First-principles data

RbAu3Se2 (No. 164)
functional: r2SCAN+rVV10
K_0: 21 GPa

LaYbAs (No. 139)
functional: r2SCAN+rVV10
volume per atom: 26.8 Å³ per atom

Na2FeO3 (No. 12)
functional: DFT-r2SCAN
largest site-resolved magnetic moment: 2.96 Bohr magnetons
saturation magnetic polarisation J_s: 0.00 T
min(E_non-FM) − E_FM: -126 meV per magnetic atom

VBO3 (No. 2)
functional: DFT-PBE
E_f: -2.26 eV atom⁻¹

RbAg2BS3 (No. 59)
functional: DFT-HSE06
calculated smallest direct gap: 2.08 eV

K3Ag3Sb2 (No. 217)
functional: DFT-r2SCAN
E_f: -0.26 eV atom⁻¹

MgMn2Bi2 (No. 134)
functional: r2SCAN+rVV10
magnetic moment per atom: 0.00 Bohr magnetons per atom

EuH2B2O5 (No. 157)
functional: DFT-r2SCAN
crystal density: 5.18 g cm⁻³
decomposition energy (negative if stable): 221 meV/atom
cohesive energy (E_coh): 5.48 eV atom⁻¹

NiHf2S4 (C2/m), double counting: fixed, kelvin: 600
functional: PBEsol+DMFT at 600 K with a fixed double counting, paramagnetic
energy gap from paramagnetic DMFT: 0.0 eV
DFT+DMFT mass enhancement factor: 2.3
linear specific-heat coefficient γ (DMFT, per f.u.): 9.3 mJ/(mol K²)
largest long-lived local moment of the paramagnet along a single axis from dynamical mean-field theory: 0.4 Bohr magnetons
largest equal-time local moment along one axis in DMFT: 1.04 Bohr magnetons

Li2CrVO4 (No. 74)
functional: r2SCAN+U
E_f: -2.44 eV atom⁻¹

Fe3VO6 (C2/m)
functional: r2SCAN+U
calculated E_gap: 0.00 eV

Ba3Fe2RuO9 (R-3m)
functional: DFT-r2SCAN
volume per atom: 13.4 Å³ per atom